Simulation summary

formula & space group & system & functional & remark & result \\
\hline
zircon-type HfSiO₄ & - & vacancy-Si pair (VO–SiHf), charge +1, spin 1/2, about Cs symmetry, nucleus: Si with 5 O at 1.69 to 1.98 Å and 1 Si at 2.54 Å, part of the defect, 4.28 Å from the atom with the most spin & PBEsol on HSE06 geometries & this charge is never the stable one; the isotropic part lacks core polarization & isotropic part of the ²⁹Si hyperfine tensor -2.52 MHz; axial spin-dipolar term b of the ²⁹Si A-tensor (A∥ = a_iso + 2b) -0.57 MHz \\
interstitial H near the interface of Si3N4 on Si(111) & - & 5.8 Å into the Si from interface 1, bonded to 2 Si at charge +1, bonded to 1 Si at charge -1 & HISS & one site in one model; a metastable level in HSE06; the same calculation in HSE06 missed its lab check & (+1/0) charge transition level above the Si VBM 1.15 eV; (0/-1) charge transition level above the Si VBM 1.10 eV \\
gaseous n-Si4H10 & - & name: tetrasilane & G0W0@ωB97X-D3(BJ)//ωB97X-D3(BJ) & - & binding energy of occupied level 1, counted from the highest, with levels of like energy grouped 10.0 eV; binding energy of occupied level 2, counted from the highest, with levels of like energy grouped 10.5 eV; binding energy of occupied level 3, counted from the highest, with levels of like energy grouped 11.4 eV; binding energy of occupied level 4, counted from the highest, with levels of like energy grouped 12.3 eV; binding energy of occupied level 5, counted from the highest, with levels of like energy grouped 12.7 eV; binding energy of occupied level 6, counted from the highest, with levels of like energy grouped 13.1 eV \\
CdTe & - & Te-site P (PTe), charge -1, Td symmetry, atom: the defect's P, with 4 Cd as neighbours & DFT-r2SCAN & - & on-site IFC along the stiffest principal axis (rest of the lattice fixed) 9.40 eV/Å²; on-site IFC (intermediate axis, other atoms fixed) 9.35 eV/Å²; self-force constant along the softest principal axis with the rest of the lattice frozen 9.32 eV/Å² \\
GeH₄ on rutile SnO₂(110) with a fluorinated surface of 4.7 terminal and 4.7 bridging F per nm² & - & adsorbed as the whole molecule, 0.78 per square nanometre & ωB97M-V//r²SCAN+rVV10 & not checked against measurements; depends on the slab's thickness; at best metastable, as a reacted form is lower in r2SCAN+rVV10 & E_slab+ads − E_slab − E_ads,free -0.23 eV \\
a 6-layer stack of BN in Ab Bc Ab Bc Ca Ab stacking & - & sites lettered from the bottom, anions in capitals & r²SCAN+rVV10 & not checked against measurements & contribution of layer 6 from the bottom to the valence band maximum 0.00 %; CBM energy at the M point referenced to the top-surface vacuum level -1.060 eV; share of the CBM partial charge density in layer 1 from the bottom 0.00 %; share of the CBM partial charge density in layer 2 from the bottom 1 %; share of the CBM partial charge density in layer 3 from the bottom 7 %; share of the CBM partial charge density in layer 4 from the bottom 23 % \\
AlN & - & Al-site Co (CoAl), charge -1, spin 3/2, about C3v symmetry, nucleus: Al with 4 N at 1.84 to 1.91 Å, 3.11 Å from the atom with the most spin, mean of 6 alike & r²SCAN on HSE06 geometries & the isotropic part lacks core polarization & ²⁷Al Fermi contact coupling A_iso 1.22 MHz; ²⁷Al anisotropic hyperfine constant b (A∥ = a + 2b) 0.54 MHz \\
the reaction Al(CH3CH(CH2)CH3)2(N(CH3)2)* → Al(CH3CH(CH2)CH3)2* + N(CH3)2* on Al-terminated D023-ZrAl3(110) & - & - & harmonic transition-state theory on RPBE//rev-vdW-DF2 & - & log10 of the forward rate constant in s⁻¹ at 200 °C 7.9; log10 of the forward rate constant in s⁻¹ at 300 °C 8.7; log10 of the forward rate constant in s⁻¹ at 400 °C 9.4; log10 of the reverse rate constant in s⁻¹ at 300 °C, per site at unit coverages 4.4; log10 of the reactive sticking probability at 300 °C -7.9 \\
F-decorated Σ9 (114)[11̄0] symmetric tilt grain boundary in fcc Rh & - & taking the place of rhodium atoms, 3.26 solute atoms per square nanometre & DFT-r2SCAN & the solute changed the boundary's structure & smallest distance between an fluorine atom and any rhodium atom 2.08 Å; net Bader charge of the F solute atom -0.66 e; solute-induced expansion normal to the boundary (relative to the clean boundary) -0.03 Å \\
reaction Ti(CH3CH(CH3)O)(CH3C(CH3)O)* → Ti(CH3CH(CH3)O)* + CH3C(CH3)O* on Si/Ti-terminated Ti5Si3(0001) & - & - & rev-vdW-DF2 & this method missed its lab check; the program warned about an electronic state; the saddle has no imaginary mode on a rigid slab & Ea from the adsorbed reactant 0.50 eV \\
CuAl2 & I4/mcm & free-standing 1.1 nm thick (100) film, 11 atomic layers, both faces Al-terminated and cut 1.09 Å above the next Al layer, with 3.5 N atoms/nm² adsorbed in an ordered layer on the top face & DFT-r2SCAN & not checked against measurements; partly reconstructed from the ideal cut & E_ads per N atom (vs. ½ N₂, negative = exothermic, ZPE excluded) -1.23 eV \\
the reaction H2* → 2 H* on Si-terminated tetragonal WSi2(112) precovered with 8.0 Cl per nm² & - & 1.24 nm² cell & optB88-vdW//rev-vdW-DF2 & not checked against measurements; the surface itself rearranges; the layer rearranges into a lower form than its reference; the layer has a lower arrangement that the search missed; may include a further rebuilding of the surface; the products may have a lower form, or attract & ΔE of reaction with adsorbates at infinite separation 0.31 eV \\
hydroxylated α-Al2O3(0001), with 15.3 bridging OH per nm² & - & C atom (in a molecule with no bond to the surface; bonded to N and 2 C; C-N 1.37 Å, C-C 1.40 to 1.41 Å) of intact adsorbed benzotriazole, coverage 0.73 per nm² & PBEsol ΔSCF on r²SCAN+rVV10 geometries & not checked against measurements & core-level C 1s binding-energy shift (relative to C bonded to N and 2 C in gaseous benzotriazole, 1.38, 1.40 and 1.41 Å from its heavy neighbours) -1.15 eV \\
monoclinic ZrO₂ & - & Ta-Al pair (TaZr–AlZr), charge -1, spin 1/2, about C1 symmetry, nucleus: O with 1 Ta at 2.02 Å and 2 Zr at 2.08 to 2.11 Å, 2.02 Å from the atom with the most spin & DFT-HSE06 & - & isotropic hyperfine interaction with the oxygen-17 nucleus 4.01 MHz; anisotropic ¹⁷O hyperfine coupling constant b (A∥ = a + 2b) -4.07 MHz; ¹⁷O quadrupole coupling constant 2.52 MHz; EFG asymmetry parameter η 0.80; net unpaired spin inside the atomic Voronoi polyhedron 0.045 electrons; s-orbital spin population in the atom's PAW sphere -0.001 electrons \\
H interstitial in amorphous In-Hf-O (In:Hf = 5:1) & - & averaged over sites & HSE06 (relaxed in HSE06) & a learned potential made the glass; not checked against measurements; some of its traps are shallow in r2SCAN, and may ionise in a larger cell & relative energy of OH beside two trapped electrons with respect to the hydride (q = -1) -0.47 eV \\
the reaction SiCl2SiCl3* → SiCl3* + SiCl2* on Ni/Si-terminated NiSi(010) (axes b < a < c) & - & - & r²SCAN+rVV10//rev-vdW-DF2 & not checked against measurements & ΔE of reaction with adsorbates at infinite separation -1.06 eV \\